Compound; Symmetry; Case; Method; Remark; Surface energy σ [J/m^2]
Zr4SiC3; P63/mmc; (20-23) surface; r2SCAN meta-GGA; -; 2.3
GeSb3Te6; R3, No. 146; (10-11) face; r²SCAN+rVV10; perhaps lowered by a distortion; 0.3
MnCoB; Fmmm, No. 69; (100) face; r2SCAN meta-GGA; -; 2.5
A15 Zr3Au; -; (221) face; r2SCAN meta-GGA; -; 1.9
alpha-niobium hemicarbide; Pnma, No. 62; (211) face; r2SCAN meta-GGA; -; 2.9
Li2Cd5O5; P3m1, No. 156; (01-13) face; r2SCAN meta-GGA; -; 0.6
Ca4S3; I-43d; (332) surface; r²SCAN+rVV10; -; 0.4
ordered BeSn0.5Si0.5As2; I-4, No. 82; (116) face; r2SCAN meta-GGA; -; 1.0
ordered CaZr0.5Ti0.5GeO5; P-1, No. 2; (110) face; r2SCAN meta-GGA; -; 0.8
Hf4CdZn; Cmmm; (010) surface; r2SCAN meta-GGA; -; 1.6
Ca3ZnTe4; P-43m, No. 215; (110) face; r²SCAN+rVV10; -; 0.4
Ag2CuSbTe4; I-42m, No. 121; (001) face; r²SCAN+rVV10; perhaps lowered by a distortion; 0.3
MgZn2Te3; Cmc21; (100) surface; r²SCAN+rVV10; -; 0.4
Ti2NbO; Cmmm; (110) surface; r2SCAN meta-GGA; -; 2.7
Tl2Cu2SnTe4; Fmm2, No. 42; (110) face; r²SCAN+rVV10; -; 0.3
K2HgSnSe4; I-42m, No. 121; (110) face; r2SCAN meta-GGA; -; 0.2
Bi4MgTe7; P-3m1, No. 164; (0001) face; r²SCAN+rVV10; -; 0.1
LiScS2; R-3m, No. 166; (0001) face; r2SCAN meta-GGA; may be polar; 1.4
Fe3GaGe2; P6/mmm, No. 191; (11-21) face; r2SCAN meta-GGA; -; 1.6
Pd4Cu3Al2; I4/mmm, No. 139; (118) face; r2SCAN meta-GGA; -; 1.7
Sr3Ga2O6; R-3m, No. 166; (01-12) face; r2SCAN meta-GGA; perhaps lowered by a distortion; 1.0
Ba3BiN; P6_3/mmc, No. 194; (21-30) face; r²SCAN+rVV10; perhaps lowered by a distortion; 0.7
Y2Ni4GaSi3; P-4m2, No. 115; (101) face, NSP calculation; r2SCAN meta-GGA; -; 1.9
MgAl10O16; R3m; (10-11) surface; r2SCAN meta-GGA; may be polar; 1.8